DFT results

When Cl2FrK (R-3m) is calculated with DD-RSH-CAM, the calculated max. energy gap near E_F is 8.207 eV and the calculated gap between the highest occupied and lowest unoccupied levels is 8.207 eV.
We ran HSE06 on a Pb(Pt) center (8-fold site) in Pt2Te (C2/m) (site fraction 1/24) (remark: doubtful) and found that its substitution energy is 0.85 eV.
When CoPtGe4 (R-3m) is calculated with PBEsol, the ΔE_f is -0.29 eV per atom.
We ran rev-vdW-DF2 on gamma-H4NBr (P4/nmm) and found that its G_VRH is 10.34 GPa, its polycrystalline Young's modulus (Hill) is 25.39 GPa, its C11 is 30.48 GPa, its C12 is 13.88 GPa, its C13 is 6.53 GPa and its C33 is 26.69 GPa.
We ran r2SCAN+rVV10 on the (11-20) surface of Ti2Cr2C3N (R-3m) (4.4 Å film) and found that its vacuum work function is 4.25 eV.
We ran LDA on Ge substituting for P in Zn2Sn2PAs3 (C2) (1 in 4) and found that its substitution energy is 0.99 eV.
When the (101) surface of AgI2Tl (I4/mcm) (11.1 Å thick) is calculated with sX-LDA, the E_vac − E_VBM is 6.32 eV.
When the (010) surface of Mg2O4Zr (C2/m) (8.3 Å thick) is calculated with r2SCAN+rVV10, the surface energy is 1.73 J/m^2.
We ran r2SCAN+rVV10 on Cd substituting for Sb in Mn2Pd4SnSb (R-3m) (1 in 4) and found that its DOS within ~0.4 eV of E_F is 0.383 states/eV per atom, its spin polarisation near the Fermi level is -10.74 %, its total magnetic moment per cell is 35.27 μ_B and its largest atomic spin magnetic moment is 4.284 μ_B.
We ran PBEsol on CaMg4Rh (Pmma) and found that its DOS within ~0.4 eV of E_F is 0.536 states/eV per atom.
We ran r2SCAN on a neutral Se-on-Te antisite (site 1 of 4) in MgCd7Se4Te4 (P3m1) (48-atom cell) and found that its average nearest-neighbor outward relaxation at the defect site is -0.139 angstrom and its largest host-atom relaxation distance is 0.164 angstrom.
We ran r2SCAN on the (10-10) surface of Ag3Ca2Mg (P-3m1) (4.3 Å thick) and found that its surface energy is 0.77 J/m^2.
When F5GaSr (C2/c) is calculated with HSE06, the unit cell dimension a is 9.287 angstrom, the b lattice parameter is 6.695 angstrom, the unit-cell parameter c is 7.831 angstrom, the theoretical density is 3.797 g cm⁻³, the average nearest-neighbor distance is 1.958 angstrom and the β (conventional cell) is 115.0 deg.
When Ni2GeSi (Pmc21) is calculated with r2SCAN, the ΔE_f is -0.36 eV per atom.
When a (110) film of MnAu8Cu2 (about 8 Å thick (on the ordered crystal's own axes)) is calculated with r2SCAN, the magnetization M is 0.41 μB per atom.
We ran r2SCAN on a V(Ge)^0 center in Ge2La5Te (Fmmm) (32 atoms/cell) and found that its DOS within ~0.4 eV of E_F is 1.083 states/eV per atom.
We ran LDA on a two-dimensional structure of HfS6SnTi (Cm) (2-layer slab) and found that its average electron effective mass is 0.57 m0.
We ran PBEsol on a Bi(Ta) center in rocksalt CTa (site fraction 1/27) and found that its DOS within ~0.4 eV of E_F is 0.280 states/eV per atom.
We ran HISS on Cd substituting for Al (next to 6 Al, 3 Co, 2 Rh and 3 Ru) in RuRhCoAl3 (P3m1) (1 in 18) and found that its DOS within ~0.4 eV of E_F is 0.181 states/eV per atom.
We ran r2SCAN on Zr5TeS3 (Cm) and found that its DOS within ~0.4 eV of E_F is 0.604 states/eV per atom and its ΔH_mix relative to Zr5Te4 (I4/m) and Zr5S4 (I4/m) is 9.187 meV atom⁻¹.
We ran r2SCAN on Ca2CuFeO3S (P4/nmm) and found that its calculated band gap E_g is 0.00 eV.
When a V(Y)^0 center in La2Pt2Y (P4/mbm) (30-atom supercell, referenced to the pure elements) is calculated with vdW-DF-cx (remark: doubtful: it includes the strain energy of another functional's geometry), the formation energy is 1.77 eV.
We ran GAM on IrMo3 (Pm-3n) and found that its DOS within ~0.4 eV of E_F is 1.123 states/eV per atom.
When Al2Ga3P5 (Imm2) is calculated with r2SCAN, the ΔE_f is -0.61 eV per atom.